Calculated properties

Q: What does one-shot HSE06 on r2SCAN+rVV10 orbitals and geometries give for a free-standing (001) film of 6 cation layers cut from antipolar orthorhombic (Pbca) Hf0.5Zr0.5O2 (indexed on a 10.0 × 5.2 × 5.1 Å cell, Hf and Zr in alternate planes, at -3% biaxial strain, bare) (remark: this method missed its lab check; the k-mesh can miss a band edge)?
A: The ionisation energy (from the bulk band edge, mean of both faces) is 7.96 eV.

Q: What does r2SCAN+rVV10 give for a free-standing (101) film of 8 cation layers cut from non-polar orthorhombic (Pbcn) ZrO2 (indexed on a 5.0 × 5.6 × 5.2 Å cell, with 2 H2O taken up on each face per 41 Å² cell) (remark: not checked against measurements; the Pbcn crystal isn't quite a minimum; it may have no barrier to the lower form; sensitive to the arrangement of H; only metastable; the k-mesh can miss a band edge)?
A: The ionisation energy (mean of both faces) is 6.91 eV, the electron affinity (mean of both faces) is 2.22 eV and the calculated band gap (counting any surface states) is 4.69 eV.

Q: What does r2SCAN+rVV10 give for an isolated slab with 3 metal-atom layers built from bulk P21/c HfO2 in the (-111) orientation (in-plane lattice relaxed, with areas as cut, bare) (remark: the same calculation in HSE06 missed its lab check; the k-mesh can miss a band edge)?
A: The ionisation energy (from the bulk band edge, mean of both faces) is 7.27 eV.